compound, symmetry, case, functional, result
HoTeO3Cl, Pnma, "(101) face, terminated by O over Te and Cl", r2SCAN, out-of-plane displacement of outer oxygen atoms (positive away from the slab centre) -0.26 Å
Ni2FeSe4, C2/m, "(100) surface, ending in Ni over Se", r2SCAN, electron work function 5.58 eV
T-Al18Mn2Mg3, -, "(111) face, terminated by Mg over 3 Al", r2SCAN, electron work function 4.07 eV
Sn4Zn3BaO12, Im-3, lanthanum replacing barium, HSE06, (+/0) level relative to the valence band maximum 2.95 eV; (+/0) level's depth below the conduction band minimum 0.00 eV
GaN, -, scandium–hydrogen complex (Sc_Ga–H_i), r2SCAN, (+/-) level relative to the valence band maximum 2.16 eV
α-quartz SiO2, P3_221, sulfur–sulfur complex (S_O–S_O), HSE06, total magnetic moment in charge state +2 0 μ_B; total magnetic moment in charge state +1 1 μ_B; total magnetic moment in charge state 0 0 μ_B
Mg2Na14Te9, P-3, -, r2SCAN+rVV10 with HSE06 band edges, p-type pinning level above the valence band edge 0.87 eV; EC − EF at the n-type dopability limit 0.14 eV
Ni2LaGe2, I4/mmm, "(103) face, terminated by Ni over Ge", r2SCAN, surface energy per unit area 1.05 J/m^2
cuspidine (Ca4Si2O7F2), -, "dysprosium replacing calcium, on the 4e position, fractional coordinates 0.03, 0.08, 0.32", r2SCAN with HSE06 band edges, zero-phonon line (ZPL) for hole capture at q = 0 5.60 eV; structural relaxation energy after a defect of charge 0 captures a hole 1.19 eV; avg. phonon energy (h⁺ capture at q = 0) 61 meV; lower bound on the Huang–Rhys factor S for hole capture in charge state 0 19.6; classical barrier ΔEb for non-radiative hole capture in the 0 charge state 4.09 eV; luminescence band maximum for radiative capture of a hole by the defect with charge 0 4.41 eV
Ba2Zn3As2O2, I4/mmm, "(101) surface, ending in As over Zn, from the bulk band edges", r2SCAN, EA 3.17 eV
SnCdAg2S4, Pc, "nitrogen replacing sulfur, Wyck. 2a, frac. coords. 0.86 0.18 0.5", r2SCAN+rVV10 with HSE06 band edges, "PL FWHM (300 K, hole capture, initial charge -1) 0.26 eV"
Ga8CoDy2, P4/mmm, "(101) face, terminated by Ga over Ga and Dy and, on the other side, terminated by Ga over Dy", r2SCAN, mean E_surf 1.30 J/m^2; mean tensile surface stress τ (in-plane average) 1.4 N/m